Within r2SCAN, B4 Ir5 Y2 [Fmmm, orthorhombic] is found to have a real relative permittivity (n² − k²) at 633 nm of 8.8 and an ε″(633 nm) of 21.
Within r2SCAN, Fr2NaRuF6 [Fm-3m] is found to have a first-neighbor distance r(Ru–F) of 2.02 angstrom, a first-neighbor distance r(Na–F) of 2.42 angstrom and a first-neighbor distance r(Fr–F) of 3.15 angstrom.